ZrWMo₂Si₄ [No. 25], Ta_{W}, 1 out of 4 by r2SCAN -> substitutional energy -0.56 eV
NbMo₂WSe₈ [No. 25] by GFN1-xTB (tight binding) -> density of states N(E) averaged over approximately EF ± 0.4 eV 0.386 states/eV per atom, ΔE_mix vs. Pmm2 NbW₃Se₈ and Pmm2 NbMo₃Se₈ -9.203 meV per atom
CuAuSn [No. 139] by LDA (VWN) -> computed E_gap 0.00 eV
ordered MgSe₀.₂₅Te₀.₇₅ [No. 156] by PBE -> cell volume per atom 32.5 Å^3/atom
Zr₃O [No. 182], Oᵢ×, Zr-rich limit, 24-atom supercell by MACE-MPA-0 (machine-learned potential) -> formation energy E_f 0.53 eV
Fe₄Pt₄NiPd₃ [No. 1] by PBE -> E_form -0.13 eV per atom
GaTeCl [No. 58], sheet, 3 ML by PBEsol+D3(BJ) -> ionization potential 6.29 eV
(100)-oriented PtBi₂ surface [No. 139], thickness t = 10.2 Å by LDA -> density of states N(E) averaged over approximately EF ± 0.2 eV 0.273 states/eV per atom